Computed values

the strontium hydride (110) surface in Fm-3m (d_slab = 8.3 Å) was studied in r2SCAN, where its E_vac − E_CBM equals 1.6 eV.
Within PBEsol, the α-magnesium (0001) surface (d_slab = 10.3 Å) (remark: doubtful) is found to have a density of states N(E) averaged over approximately EF ± 0.2 eV of 0.485 states/eV per atom.
Neutral Mo_W in ordered Mo0.5W0.5O3 in P4mm (32 atoms per supercell, pure elements as reference) was studied in WC (remark: doubtful: it includes the strain energy of another functional's geometry), where its formation energy equals 0.8 eV.
A (11-20) slab of ordered Mg0.5Zn0.5Se (thickness ≈ 8 Å, indexed as {110} in the underlying cubic cell) was studied in PBEsol, where its a-axis lattice constant equals 7.074 Å, its cell parameter along the b axis equals 7.114 Å, its mean nearest-neighbor separation equals 2.433 Å and its thickness between the outermost atoms equals 6.717 Å.
The (010) surface of AlBN2 in Cm (5.3 Å film) was studied in PBEsol, where its E_vac − E_CBM equals 3.2 eV.
Within r2SCAN+D3(BJ), the (001) surface of rock-salt BaSe in Fm-3m (13.3 Å film) is found to have an E_vac − E_VBM of 4.4 eV. As measured, BaSe (cubic, Fm-3m) has an ionisation energy of 4.7 eV (298 K, photoelectric threshold).
Within PBE, the cristobalite-like germanium diselenide (110) surface in I-42d (d_slab = 8.2 Å) is found to have an E_vac − E_VBM of 5.6 eV.
Sb_Te (next to 3 W) in TaTe4W in P-6m2 (1 in every 16 substituted) was studied in LDA (remark: doubtful: the average over energy may be far from the value at the Fermi level itself, and can even change the other way), where its density of states N(E) averaged over approximately EF ± 0.4 eV equals 0.521 states/eV per atom.
Within PBEsol, PdRu in P4/mmm is found to have a volume per atom of 14 Å3/atom.
N3TiVZr in P3m1 was studied in TPSS, where its density of states N(E) averaged over approximately EF ± 0.4 eV equals 0.541 states/eV per atom.
Within AM05, Si_Al (next to 6 Al, 2 Ni and 3 Pt) in Al3NiPt in Cm ((11-20)-oriented, in-plane biaxial strain of -0.5%, 1 of 18 sites doped) is found to have a density of states N(E) averaged over approximately EF ± 0.4 eV of 0.232 states/eV per atom.
Neutral Va_Co (site 1 of 2) in Co3LiO6 in C2/m (30 atoms per supercell, pure elements as reference) was studied in PBEsol (remark: doubtful), where its formation energy equals 4.1 eV.